Relaxed structures from a DFT study of the step InMe3 → InMe2* + Me* on bare Mo(110)

They can include metastable forms, forms that only their symmetry keeps from distorting, and reference structures, such as a clean host or a free molecule. Many lattices were held, and may come from another functional. Learned potentials proposed many of the starting structures, and made any amorphous part.

A slab (3 C, 9 H, 1 In and 64 Mo atoms), relaxed in r2SCAN+rVV10 with the first 32 atoms held:
77
Lattice="10.8912 0 0 -3.6304 10.2683 0 0 0 22" pbc="T T F"
Mo 0.908 1.284 4.75
Mo 3.63 1.284 4.75
Mo 6.353 1.284 4.75
Mo 9.076 1.284 4.75
Mo 0 3.851 4.75
Mo 2.723 3.851 4.75
Mo 5.446 3.851 4.75
Mo 8.168 3.851 4.75
Mo -0.908 6.418 4.75
Mo 1.815 6.418 4.75
Mo 4.538 6.418 4.75
Mo 7.261 6.418 4.75
Mo -1.815 8.985 4.75
Mo 0.908 8.985 4.75
Mo 3.63 8.985 4.75
Mo 6.353 8.985 4.75
Mo 0 0 6.973
Mo 2.723 0 6.973
Mo 5.446 0 6.973
Mo 8.168 0 6.973
Mo -0.908 2.567 6.973
Mo 1.815 2.567 6.973
Mo 4.538 2.567 6.973
Mo 7.261 2.567 6.973
Mo -1.815 5.134 6.973
Mo 0.908 5.134 6.973
Mo 3.63 5.134 6.973
Mo 6.353 5.134 6.973
Mo -2.723 7.701 6.973
Mo 0 7.701 6.973
Mo 2.723 7.701 6.973
Mo 5.446 7.701 6.973
Mo 0.909 1.28 9.212
Mo 3.624 1.274 9.199
Mo 6.354 1.29 9.207
Mo 9.069 1.292 9.2
Mo 2.737 3.839 9.216
Mo -0.002 3.855 9.197
Mo 5.423 3.864 9.2
Mo 8.177 3.855 9.196
Mo -0.905 6.418 9.194
Mo 1.844 6.392 9.216
Mo 4.542 6.423 9.188
Mo 7.278 6.438 9.166
Mo -1.814 8.975 9.188
Mo 0.901 8.977 9.197
Mo 3.632 8.978 9.196
Mo 6.349 8.991 9.209
Mo 2.751 -0.001 11.35
Mo 8.156 0.01 11.344
Mo 10.87 0.005 11.316
Mo 9.966 2.554 11.326
Mo 0.892 5.112 11.298
Mo 9.077 5.12 11.332
Mo 6.371 5.191 11.262
Mo -2.712 7.7 11.305
Mo -0.003 7.73 11.316
Mo 2.739 7.699 11.305
Mo 5.462 7.707 11.326
Mo 1.886 10.214 11.316
Mo 4.501 2.48 11.369
Mo 7.245 2.542 11.367
Mo 1.76 2.563 11.351
Mo 3.66 5.131 11.584
C 2.955 1.637 13.064
H 3.953 2.009 13.434
H 2.587 5.709 13.351
H 2.896 0.594 13.47
H 2.202 2.209 13.644
In 5.773 4.004 13.644
C 3.452 5.13 13.81
H 2.995 4.315 14.377
H 3.918 5.845 14.493
C 5.706 3.565 15.754
H 4.848 2.923 15.965
H 6.622 3.053 16.051
H 5.607 4.492 16.32

A slab (3 C, 9 H, 1 In and 64 Mo atoms), relaxed in rev-vdW-DF2 with the first 32 atoms held:
77
Lattice="10.8912 0 0 -3.6304 10.2683 0 0 0 22" pbc="T T F"
Mo 0.908 1.284 4.75
Mo 3.63 1.284 4.75
Mo 6.353 1.284 4.75
Mo 9.076 1.284 4.75
Mo 0 3.851 4.75
Mo 2.723 3.851 4.75
Mo 5.446 3.851 4.75
Mo 8.168 3.851 4.75
Mo -0.908 6.418 4.75
Mo 1.815 6.418 4.75
Mo 4.538 6.418 4.75
Mo 7.261 6.418 4.75
Mo -1.815 8.985 4.75
Mo 0.908 8.985 4.75
Mo 3.63 8.985 4.75
Mo 6.353 8.985 4.75
Mo 0 0 6.973
Mo 2.723 0 6.973
Mo 5.446 0 6.973
Mo 8.168 0 6.973
Mo -0.908 2.567 6.973
Mo 1.815 2.567 6.973
Mo 4.538 2.567 6.973
Mo 7.261 2.567 6.973
Mo -1.815 5.134 6.973
Mo 0.908 5.134 6.973
Mo 3.63 5.134 6.973
Mo 6.353 5.134 6.973
Mo -2.723 7.701 6.973
Mo 0 7.701 6.973
Mo 2.723 7.701 6.973
Mo 5.446 7.701 6.973
Mo 0.911 1.281 9.209
Mo 3.624 1.275 9.194
Mo 6.353 1.29 9.202
Mo 9.07 1.291 9.195
Mo 2.738 3.839 9.213
Mo -0.002 3.854 9.191
Mo 5.422 3.864 9.196
Mo 8.176 3.856 9.192
Mo -0.905 6.417 9.191
Mo 1.846 6.392 9.212
Mo 4.542 6.421 9.181
Mo 7.277 6.439 9.161
Mo -1.814 8.975 9.184
Mo 0.9 8.976 9.192
Mo 3.632 8.979 9.191
Mo 6.349 8.99 9.205
Mo 8.157 0.01 11.342
Mo 10.871 0.004 11.31
Mo 1.751 2.571 11.346
Mo 9.967 2.555 11.326
Mo 0.89 5.112 11.295
Mo 9.077 5.12 11.323
Mo 6.359 5.188 11.26
Mo -2.711 7.7 11.302
Mo -0.003 7.73 11.312
Mo 2.743 7.699 11.3
Mo 5.461 7.709 11.321
Mo 1.886 10.217 11.31
Mo -0.873 10.266 11.345
Mo 4.501 2.482 11.366
Mo 7.25 2.538 11.355
Mo 3.662 5.129 11.574
C 2.953 1.639 13.052
H 3.952 2.017 13.437
H 2.537 5.712 13.355
H 2.884 0.59 13.467
H 2.182 2.222 13.618
In 5.824 3.998 13.654
C 3.428 5.143 13.793
H 2.998 4.308 14.369
H 3.91 5.865 14.472
C 5.719 3.569 15.78
H 4.832 2.949 15.983
H 6.625 3.026 16.08
H 5.645 4.51 16.342

A slab (3 C, 9 H, 1 In and 64 Mo atoms), relaxed in PBEsol with the first 32 atoms held:
77
Lattice="10.8912 0 0 -3.6304 10.2683 0 0 0 22" pbc="T T F"
Mo 0.908 1.284 4.75
Mo 3.63 1.284 4.75
Mo 6.353 1.284 4.75
Mo 9.076 1.284 4.75
Mo 0 3.851 4.75
Mo 2.723 3.851 4.75
Mo 5.446 3.851 4.75
Mo 8.168 3.851 4.75
Mo -0.908 6.418 4.75
Mo 1.815 6.418 4.75
Mo 4.538 6.418 4.75
Mo 7.261 6.418 4.75
Mo -1.815 8.985 4.75
Mo 0.908 8.985 4.75
Mo 3.63 8.985 4.75
Mo 6.353 8.985 4.75
Mo 0 0 6.973
Mo 2.723 0 6.973
Mo 5.446 0 6.973
Mo 8.168 0 6.973
Mo -0.908 2.567 6.973
Mo 1.815 2.567 6.973
Mo 4.538 2.567 6.973
Mo 7.261 2.567 6.973
Mo -1.815 5.134 6.973
Mo 0.908 5.134 6.973
Mo 3.63 5.134 6.973
Mo 6.353 5.134 6.973
Mo -2.723 7.701 6.973
Mo 0 7.701 6.973
Mo 2.723 7.701 6.973
Mo 5.446 7.701 6.973
Mo 7.279 6.441 9.136
Mo 0.909 1.279 9.183
Mo 3.623 1.273 9.163
Mo 6.352 1.292 9.179
Mo 9.067 1.292 9.171
Mo 2.741 3.837 9.19
Mo -0.002 3.854 9.167
Mo 5.426 3.865 9.17
Mo 8.176 3.855 9.168
Mo -0.905 6.416 9.165
Mo 1.846 6.391 9.188
Mo 4.543 6.421 9.161
Mo -1.815 8.973 9.158
Mo 0.901 8.976 9.168
Mo 3.632 8.979 9.166
Mo 6.348 8.99 9.179
Mo 0.888 5.112 11.242
Mo 6.377 5.19 11.202
Mo -2.709 7.704 11.245
Mo 2.741 7.704 11.248
Mo 2.757 0 11.287
Mo 8.154 0.01 11.283
Mo 10.868 0.006 11.255
Mo 4.498 2.468 11.314
Mo 7.249 2.544 11.311
Mo 1.746 2.569 11.292
Mo 9.964 2.558 11.27
Mo 9.078 5.123 11.27
Mo 0.002 7.729 11.257
Mo 5.463 7.711 11.265
Mo 1.888 10.213 11.258
Mo 3.664 5.127 11.509
C 2.962 1.63 12.938
H 2.609 5.736 13.171
H 3.973 2.02 13.324
H 2.899 0.584 13.374
H 2.194 2.223 13.508
In 5.706 4 13.558
C 3.451 5.139 13.712
H 2.932 4.346 14.276
H 3.884 5.876 14.409
C 5.726 3.623 15.676
H 6.652 3.092 15.94
H 4.856 3.006 15.951
H 5.681 4.579 16.219
